First-principles data

Task: estimate the r²SCAN+U result for Bi2CuF11 (No. 2).
Answer: number of 2p electrons per fluorine atom in filled states 5.6 and centroid of the occupied F 2p PDOS (E_VBM = 0) -3.01 eV

Q: What does r2SCAN meta-GGA give for MgIn2Sn5 (No. 44)?
A: The ρλ along the worst axis is 10.3 ×10⁻¹⁶ Ω m².

Task: estimate the r2SCAN meta-GGA result for Cr2Fe3Rh4 (No. 12).
Answer: plasma frequency ω_p 4.42 eV, RMS Fermi velocity 3.53 ×10⁵ m/s, resistivity–mean free path product (ρλ) 10.2 ×10⁻¹⁶ Ω m², plasma frequency along the direction where it is lowest 3.47 eV, max. plasma freq. 5.39 eV and ρλ product along the best axis 6.93 ×10⁻¹⁶ Ω m²

Q: What does r2SCAN meta-GGA give for SmMo2SbO9 (C2/c)?
A: The shear elastic modulus is 27.0 GPa, the E-modulus is 68.6 GPa, the negative ratio of transverse to axial strain is 0.27, the ρ is 4.81 g/cm³, the bulk modulus is 48.0 GPa and the universal anisotropy factor A_U is 0.49.

Task: estimate the r2SCAN meta-GGA result for Ba2HfIrO6 (No. 225).
Answer: shear elastic modulus 91.1 GPa, E-modulus 234 GPa, negative ratio of transverse to axial strain 0.29, ρ 9.00 g/cm³, bulk modulus 183 GPa and universal anisotropy factor A_U 0.11

Q: What does r2SCAN meta-GGA give for BaAgAu2Ga (No. 119)?
A: The mean Bader effective charge Q_B of Ba is 1.36 e, the mean Bader effective charge Q_B of Ag is -0.05 e, the mean Bader effective charge Q_B of Au is -0.82 e and the mean Bader effective charge Q_B of Ga is 0.33 e.

Q: What does r2SCAN meta-GGA give for In2Ir2O7 (Fd-3m)?
A: The In 5s partial density of states at the Fermi level per eV per In atom is 0.096, the In 5p partial density of states at the Fermi level per eV per In atom is 0.049, the Ir 5d partial density of states at the Fermi level per eV per Ir atom is 1.25 and the O 2p partial density of states at the Fermi level per eV per O atom is 0.17.

Task: estimate the HSE06 hybrid DFT result for CrTa2S6 (No. 12).
Answer: computed band gap 0.00 eV

Task: estimate the GW (G0W0 from r²SCAN) result for SeS2 (No. 5).
Answer: computed E_g^dir 2.78 eV, quasiparticle weight at the valence band maximum 0.75, spectral weight of the quasiparticle peak at the CBM 0.77, computed band gap with SOC 2.57 eV and computed lowest direct energy gap with spin–orbit effects 2.68 eV

Q: What does r2SCAN meta-GGA give for VPdAu2 (No. 11)?
A: The number of 3d electrons per vanadium atom in filled states is 3.8, the V 3d-band center vs. E_F (occupied states) is -1.63 eV, the number of 4d electrons per palladium atom in filled states is 9.3, the Pd 4d-band center vs. E_F (occupied states) is -2.96 eV, the number of 5d electrons per gold atom in filled states is 9.7 and the Au 5d-band center vs. E_F (occupied states) is -4.73 eV.

Task: estimate the r2SCAN meta-GGA result for CaW2B6 (No. 71) (remark: metallic, and in good metals electrons carry most of the heat).
Answer: K/μ 1.40, speed of sound (longitudinal) 7.43 km/s, shear wave velocity 4.49 km/s, Debye velocity 4.97 km/s, Debye temperature 678 K and minimum lattice thermal conductivity κ_min 1.9 W/(m K)

Q: What does r²SCAN+U give for Co2Te3O7(SeO3) (No. 62)?
A: The magnetic moment is 0.00 μ_B/atom.

Q: What does r2SCAN meta-GGA give for LaAgIn (No. 189)?
A: The width of the energy range where the principal components of Re ε differ in sign is 0.00 eV and the mean interband ε″ (800–2500 nm) is 37.

Q: What does r2SCAN meta-GGA give for Y2Pt3GaSn4 (No. 115)?
A: The volume is 21.7 Å^3/atom.

Q: What does r2SCAN meta-GGA give for Cs3F5 (Fdd2)?
A: The energy above the convex hull is 48 meV atom⁻¹, the cohesive energy (E_coh) is 3.01 eV atom⁻¹ and the ρ is 4.48 g/cm³.

Q: What does r2SCAN meta-GGA give for TiCu4Zn (No. 216)?
A: The volume is 12.8 Å^3/atom.

Q: What does r2SCAN meta-GGA give for Zr3NiSi2 (No. 62)?
A: The Zr 4d partial density of states at the Fermi level per eV per Zr atom is 0.87, the Ni 3d partial density of states at the Fermi level per eV per Ni atom is 0.73 and the Si 3p partial density of states at the Fermi level per eV per Si atom is 0.16.

Task: estimate the HSE06 hybrid DFT result for C8H6Br2O (No. 19).
Answer: computed E_g^dir 4.12 eV and computed band gap with SOC 4.11 eV

Task: estimate the r²SCAN with spin–orbit coupling result for Ra2SeS (No. 166).
Answer: valence-band Δ_SO 0.40 eV, VB spin splitting 0.00 meV, spin-splitting coefficient α_VB 0.00 eV Å, CB spin splitting 0.00 meV and conduction-band spin-splitting constant α 0.00 eV Å

Q: What does r²SCAN+U give for Ca2Fe2Si5O14(OH) (P-1)?
A: The computed band gap is 1.01 eV.

Q: What does r2SCAN meta-GGA give for CaNi2Ga2 (No. 139)?
A: The DOS at E_F is 0.48 per eV per atom.

Q: What does r2SCAN meta-GGA give for Ba2PtAu3Ga4 (No. 115)?
A: The computed band gap is 0.00 eV.

Task: estimate the r²SCAN+rVV10 result for K2CdHfTe4 (No. 10).
Answer: shortest Hf–Te distance 2.92 angstrom, shortest Cd–Te distance 2.96 angstrom and shortest K–Te distance 3.38 angstrom

Q: What does r2SCAN meta-GGA give for Mn3Al10 (No. 194)?
A: The shear elastic modulus is 71.7 GPa, the E-modulus is 174 GPa, the negative ratio of transverse to axial strain is 0.22, the ρ is 3.75 g/cm³, the bulk modulus is 102 GPa and the universal anisotropy factor A_U is 0.03.
When it is measured, the density is 3.708 g/cm³ (X-ray).